First-principles data

## intermediate in the aqueous oxidation of the Si-Si bond of Si(SiH3)2(OH)-SiH3 (a cluster model of silicon) by H2O2 with NH3, 3 further explicit waters, etchant at 1 mol/L, its parts already together, multistep oxidation; at this point: adduct
B3LYP-D4/C-PCM results
Si-Si distance (bond to the leaving group): 2.367 Å

## amorphous-SiO2/β-Ga2O3(010) stack, Si atom (bonded to 4 O at 1.57 to 1.65 Å; 0.5 Å into the amorphous SiO2 from the interface) in a stack
PBEsol ΔSCF on HSE06 geometries results
remark: atoms' shifts narrowly missed their lab check; one small model of the interface; the frozen core made Si's shifts 12% too large in test molecules
core-level Si 2p binding-energy shift (relative to the mean line inside the amorphous SiO2): 0.14 eV
initial-state part of the Si 2p shift (relative to the mean line inside the amorphous SiO2): 0.54 eV
final-state (screening) part of the Si 2p shift (relative to the mean line inside the amorphous SiO2): -0.40 eV

## the reaction NH2* + NH* → NH3* + N* on N-terminated ε-TaN(10-11)
RPBE//rev-vdW-DF2 results
activation barrier from the separately adsorbed reactants: 1.41 eV

## bare anatase TiO2 (101) slab, etch step NF3(g) → F (on 1 Ti) + F (on 2 Ti) + NF (on 1 O), which frees NOF (NF3 breaking its N-F bond), simulation cell with a 1.16 nm² cross-section parallel to the surface
r²SCAN+rVV10 results
remark: not checked against measurements
activation barrier (from the adsorbed state): 0.62 eV
transition-state energy (relative to the separated reactants): 0.18 eV
reverse barrier: 4.07 eV
overall barrier (largest rise from any state to a later one): 0.62 eV

## hydroxylated (-111) surface of monoclinic HfO2 with 2.3 terminal and 2.3 bridging OH groups per nm², surface Hf atom (bonded to 6 O, and to O of the adsorbate; 1.8 Å below the adsorbate-free surface's top heavy atom; one of 2 alike) beside reacted tBuCOOH (split into C5H9O2 (on Hf) and H (on O)), coverage = 0.76/nm2
r²SCAN on r²SCAN+rVV10 geometries results
remark: other products may be lower
Bader charge of Hf (ground state): 2.67 e
Bader charge of Hf (with the core hole, counting its charge): 2.82 e

## OH/H-terminated Si(100)-(2×1) (one of each per dimer, all OH on the same side of the dimer row), reaction O-H* + MgCp2 → O-Mg(C5H5)* + CpH (first ligand exchange), calculated in a cell of 1.18 square nanometers
HSE06-D3(BJ)//r²SCAN+rVV10 results
remark: its k-points omit Γ, so the gap may be too wide
calculated gap of the thin slab with its surface states (before the step): 1.99 eV
highest occupied level of the slab (before the step, relative to vacuum): -5.25 eV
lowest unoccupied level of the slab (before the step, relative to vacuum): -3.26 eV
calculated gap of the thin slab with its surface states (at the transition state): 1.98 eV
calculated gap of the thin slab with its surface states (after the step, with any gaseous product gone): 1.94 eV
highest occupied level of the slab (after the step, with any gaseous product gone, relative to vacuum): -5.45 eV

## bare Cu(111) vs. a-SiO2 (4.1 OH/nm²), initial uptake of Hf(NO3)4 after the inhibitor acetic acid (100 Pa; a layer with a one-molecule gap in each cell wherever it stays), precursor pressure at the surface 10 Pa
transition-state theory on rev-vdW-DF2//r²SCAN+rVV10 (no better than guessing on published processes) results
remark: this method missed its lab check on sticking probabilities; first steps on ideal surfaces, not a film's selectivity; one patch of a glass that a learned potential made; the limits are for a further step that takes 1 s or no time; the slab has a lower form; this approach missed its lab check on selectivity; uptake on Cu(111) is rough
lower limit of log10 of the uptake rate on Cu(111) over that on SiO2 (150 °C): -3.9
upper limit of log10 of the uptake rate on Cu(111) over that on SiO2 (150 °C): 0.6

## pristine (100) surface of TiN, reaction triazole → C2H2N3* + H* (by N-H scission, on the surface's metal atoms; triazole = 1,2,4-triazole), A = 1.16 nm², P = 10 Pa
transition-state theory on optB88-vdW//r²SCAN+rVV10 results
remark: r2SCAN+rVV10 missed its lab check on sticking probabilities; with estimated vibrations
Arrhenius activation energy of the reaction from the adsorbed state (250 °C): 0.89 eV
log10 of the rate constant of the reaction from the adsorbed state in s⁻¹ (250 °C): 4.3
log10 of the reverse rate constant in s⁻¹ (250 °C): -1.5
log10 of the reaction probability per collision (250 °C): -2.8

## isolated neutral Ti–Fe diatomic system, lowest state found, referenced to the free atoms
scalar-relativistic Hartree-Fock results
remark: not checked against measurements
interaction energy (0.5 Å apart): 1053.2 eV
interaction energy (0.6 Å apart): 535.8 eV
interaction energy (0.7 Å apart): 283.9 eV
interaction energy (0.8 Å apart): 159.7 eV
interaction energy (0.9 Å apart): 94.85 eV
interaction energy (1 Å apart): 58.39 eV

## MoF6 on Si-terminated h-MoSi2(10-11)
optB88-vdW//rev-vdW-DF2 results
remark: the same calculation in rev-vdW-DF2 missed its lab check on binding energies; the surface itself rearranges
harmonic free energy of adsorption at 10 Pa (200 °C): -1.01 eV
harmonic free energy of adsorption at 10 Pa (300 °C): -0.79 eV
harmonic free energy of adsorption at 10 Pa (400 °C): -0.56 eV

## the gas-phase reaction GaMe2(vinyl) → GaHMe2 + C2H2
ωB97M(2)//PBE0-D3(BJ) results
remark: not checked against measurements
reaction enthalpy at 298 K: 168.9 kJ/mol

## β-Si3N4(0001) with 6.0 OH and 6.0 NH per nm², trichloro(cyclopentadienyl)hafnium adsorbed, 1.50 nm² cell
r²SCAN+rVV10 results
remark: includes a surface proton's move; the slab has a lower form
change in the cell's dipole moment on adsorption (positive if its positive end points outward): 0.14 e Å
zero-point correction to the adsorption energy: 0.03 eV
harmonic entropy of adsorption (250 °C, 1 bar): -209 J/(mol K)

## amorphous InGaZnO4, O atom (bonded to 2 In and 1 Ga; 3.38 Å from the defect) at an O vacancy (charge 0; the missing O was bonded to 1 In, 1 Ga and 1 Zn; nearest metals In at 1.6 Å, Ga at 1.7 Å, Zn at 2.2 Å, Zn at 3.0 Å and Ga at 3.6 Å)
r2SCAN results
remark: such values missed their lab check; a learned potential made the glass
quadrupole coupling C_Q of ¹⁷O: 5.97 MHz
field-gradient asymmetry η: 0.53

## the gas-phase dissociative ionization e⁻ + CH2=CHCN → CHCHCN + H⁺ + 2 e⁻, parent molecule: acrylonitrile
B2GP-PLYP-D3(BJ)//ωB97X-D3(BJ) results
remark: this method's mean absolute error is over its lab check's limit
thermochemical threshold energy at 0 K: 18.37 eV

## C(ads) layer on Si/Ti-terminated TiSi2(131) (C54 structure with a < b < c), 1.11 nm² of surface per periodic cell
rev-vdW-DF2 results
remark: not checked against measurements; the surface itself rearranges
mean formation energy per adsorbate (0.9 per nm², against CH4(g) and H2(g)): 1.76 eV
mean formation energy per adsorbate (5.4 per nm², against CH4(g) and H2(g)): 1.84 eV
mean formation energy per adsorbate (7.2 per nm², against CH4(g) and H2(g)): 1.89 eV
mean formation energy per adsorbate (12.7 per nm², against CH4(g) and H2(g)): 2.08 eV

## am-SiO2 with a surface OH concentration of 4.1 per nm², surface O atom (bonded to Si; accepting an H bond from N, accepting an H bond from O; 0.4 Å below the adsorbate-free surface's top heavy atom) beside reacted trimethyl(pyrrolidino)silane (turned into C7H18NSi (with H from the slab, with no bond to the surface)), coverage = 0.69/nm2
PBEsol ΔSCF on r²SCAN+rVV10 geometries results
remark: its lab check passed, but had no case like this; one small patch, and a learned potential made the glass; the surface is metastable, as it has a lower form; other products may be lower
core-level O 1s binding energy (from the vacuum level of the adsorbate-free surface, calibrated to one measured line): 535.88 eV
core-level O 1s binding-energy shift (relative to the substrate's own line): -2.28 eV

## bare α-Al2O3(0001), N atom (bonded to 2 C and W, and to Al of the surface; one of 2 alike) of intact adsorbed W(NtBu)2(NMe2)2, coverage 0.73 per nm²
r²SCAN ΔSCF on r²SCAN+rVV10 geometries results
remark: not checked against measurements
core-level N 1s binding-energy shift (relative to N bonded to 2 C and W in gaseous W(NtBu)2(NMe2)2): 0.73 eV
initial-state part of the N 1s shift (relative to N bonded to 2 C and W in gaseous W(NtBu)2(NMe2)2): 1.39 eV
final-state (screening) part of the N 1s shift (relative to N bonded to 2 C and W in gaseous W(NtBu)2(NMe2)2): -0.66 eV

## NiSi (space group Pnma), randomly placed interstitial O atoms, 3.1 per 100 lattice sites
PBEsol results
remark: a cell changed shape, which a film might not allow
typical distance from O to the nearest O: 4.02 Å
typical distance from O to the nearest Ni: 2.02 Å
typical distance from O to the nearest Si: 1.70 Å
typical distance from Ni to the nearest Ni: 2.59 Å
typical distance from Ni to the nearest Si: 2.27 Å
typical distance from Si to the nearest Si: 2.65 Å

## the reaction CH2C(CH)O* → CH2C(C)O* + H* on Ru(0001)
harmonic transition-state theory on r²SCAN+rVV10//rev-vdW-DF2 results
remark: the same calculation in rev-vdW-DF2 missed its lab check on barriers
log10 of the forward rate constant in s⁻¹ (200 °C): 10.3
log10 of the forward rate constant in s⁻¹ (300 °C): 10.8
log10 of the forward rate constant in s⁻¹ (400 °C): 11.2
log10 of the backward rate constant in s⁻¹ (300 °C, per site at unit coverages): 7.2

## gaseous RhBr⁺, quartet, cation of: rhodium monobromide
B2GP-PLYP-D3(BJ)//ωB97X-D3(BJ) results
remark: the doublet is spin-contaminated, so the true gap may differ much
electronic energy of the doublet relative to the quartet: 0.37 eV

## scandium-doped HfO2, monoclinic P21/c polymorph, 12.5% cation-site substitution, 3.12% of O sites vacant as compensation, +2% biaxial strain relative to the polar phase's (001) plane, lowest-energy orientation for this phase, one Hf28Sc4O62 SQS cell
r²SCAN+rVV10 results
remark: not checked against measurements
mean static permittivity (at fixed strain): 16.8
static permittivity normal to the film (at fixed strain, with its long axis in the film's plane and its twofold axis in the film's plane): 18.4
mean optical permittivity: 4.49
lowest principal static permittivity (at fixed strain): 14.6
middle principal static permittivity (at fixed strain): 17.3
highest principal static permittivity (at fixed strain): 18.5

## the gas-phase ion-pair formation e⁻ + AuF → Au⁺ + F⁻ + e⁻
ωB97M-V//ωB97X-D3(BJ) results
remark: not checked against measurements
thermochemical threshold energy at 0 K: 8.64 eV

## single interstitial Co atom in a-HfSiO4, q = 0, ensemble mean over amorphous models, lowest-energy site in each
DD-PBE0 on r²SCAN geometries results
remark: not checked against measurements; a learned potential made the glass; the glass settled further in some cells
solution energy (against a free Co atom): -1.08 eV

## clean platinum (111) surface, inhibitor layer of butylphosphonic acid (bound by BuPO3H2 → PC4H10O3* + ½ H2), cell footprint 1.67 nm²
RPBE//r²SCAN+rVV10 results
remark: r2SCAN+rVV10 missed its lab check on layers' densities and losses
reaction energy per added molecule (from 0 to 0.6 per nm²): 0.94 eV
reaction energy per added molecule (from 0.6 to 1.2 per nm²): 0.80 eV
reaction energy per added molecule (from 1.2 to 1.8 per nm²): 0.73 eV
reaction energy per added molecule (from 1.8 to 2.4 per nm²): 0.70 eV
reaction energy per added molecule (from 2.4 to 3 per nm²): 0.57 eV
reaction energy per added molecule (from 3 to 3.6 per nm²): 0.77 eV

## aqueous half-reaction [MoO2Cl(OH)(H2O)2] + e⁻ ⇌ [MoOCl(OH)3(H2O)]⁻
r²SCAN-D4/SMD//B3LYP-D4 with 12 explicit outer waters results
remark: the method's mean absolute error on like measurements is 0.30 V
standard reduction potential vs SHE: -0.31 V

## Sc⁺ + OH + 2e⁻ product channel in the electron ionization of gas-phase Sc(OH)
PBE0-D3(BJ)//ωB97X-D3(BJ) results
remark: not checked against measurements
thermochemical threshold energy at 0 K: 11.21 eV

## MoOBr4 adsorbed on Si-terminated Mo3Si(110)
detailed balance with unit sticking on RPBE//rev-vdW-DF2 results
remark: the same calculation in rev-vdW-DF2 missed its lab check on binding energies
log10 of the desorption rate constant in s⁻¹ (200 °C): -1.1
log10 of the desorption rate constant in s⁻¹ (300 °C): 2.2
log10 of the desorption rate constant in s⁻¹ (400 °C): 4.5

## Mg-substituted polar orthorhombic ZrO2 with Mg on 3.12% of cation sites and 1.56% of the O sites vacant to compensate it, (001) film, -3% biaxial strain, one Zr31MgO63 SQS
r²SCAN+rVV10 results
effective coordination number of Mg: 5.6
mean bond length of Mg: 2.084 Å
effective coordination number of Zr: 6.7
mean bond length of Zr: 2.120 Å
effective coordination number of O: 3.4
mean bond length of O: 2.117 Å

## gaseous NiCl2(py), name: dichloro(pyridine)nickel
r²SCAN-D4//ωB97X-D3(BJ) results
remark: not checked against measurements
vertical ionization energy: 9.00 eV
vertical electron affinity: 1.92 eV
adiabatic electron affinity: 1.94 eV
anion vertical detachment energy: 2.11 eV

## NH on the (110) surface of tungsten
optB88-vdW//rev-vdW-DF2 results
remark: the same calculation in rev-vdW-DF2 missed its lab check
formation energy (against NH3(g) and H2(g)): -1.60 eV

## the reaction 2 AlH3(N(CH3)3)(g) + 2 MoOCl4(g) → Mo(s) + MoO2Cl2(g) + 2 AlCl3(g) + 2 N(CH3)3(g) + 3 H2(g)
r²SCAN+rVV10//rev-vdW-DF2 results
remark: this method missed its lab check, putting depositions too far uphill
electronic reaction energy: -5.13 eV
reaction free energy with each gas at 1 bar (200 °C): -7.79 eV
reaction free energy with each gas at 1 bar (300 °C): -8.31 eV
reaction free energy with each gas at 1 bar (400 °C): -8.83 eV

## hydroxylated MgO(111), with 13.1 bridging OH per nm², surface Mg atom (bonded to 5 O; 1.1 Å below the adsorbate-free surface's top heavy atom; one of 3 alike) beside the adsorbed product of the step OH* + EtSH → SEt* + H2O, coverage 1.09 per nm²
HSE06 ΔSCF on r²SCAN+rVV10 geometries results
remark: its lab check passed, but had no case like this; the product may have lower forms
core-level Mg 2p3/2 binding-energy shift (relative to the substrate's own line): 0.20 eV